PBEsol gives Ba4SSe3 (Cmmm) (+2.4% biaxial strain parallel to (100)) a lowest optical phonon at the zone centre (negative if imaginary) of 53.25 cm⁻¹, a mean electronic relative permittivity of 5.294 and a long-wavelength refractive index (mean over directions) of 2.301. PBEsol predicts that MoW2Ta2N5 (P3m1) has a lowest optical phonon at the zone centre (negative if imaginary) of 67.87 cm⁻¹, a resistivity from phonons at 300 K (in the basal plane) of 42.15 μΩ cm, a resistivity from phonons at 300 K (along c) of 52.32 μΩ cm, an electron-phonon coupling constant λ of 1.169 and an electrons' mean free path at 300 K of 2.683 nm. r2SCAN gives LaTe2 (C2/m) (+1.5% uniaxial strain along [100], other dimensions held) a lowest optical phonon at the zone centre (negative if imaginary) of 42.29 cm⁻¹. PET-OMAD-S (machine-learned potential) gives IrO2 (P4_2/mnm) (ε = +2% along [100], all other strain components zero) a lowest optical phonon at the zone centre (negative if imaginary) of 175.0 cm⁻¹. GFN1-xTB (tight binding) gives B4P2AsSb (P-4m2) a lowest optical phonon at the zone centre (negative if imaginary) of 103.5 cm⁻¹. PET-OMat-S (machine-learned potential) predicts that LiHSe (Cc) (under uniaxial strain of -1.6% in the [001] direction) has a lowest optical phonon at the zone centre (negative if imaginary) of 76.05 cm⁻¹. EAM (force field) gives Pt4CoFeTa2 (Cmmm) (in the Ta2FeCoNi4 lattice) a lowest optical phonon at the zone centre (negative if imaginary) of 68.55 cm⁻¹. HSE06+D3 gives cubic SrCl2 (under uniaxial strain of -1.6% in the [110] direction) a lowest optical phonon at the zone centre (negative if imaginary) of 133.5 cm⁻¹.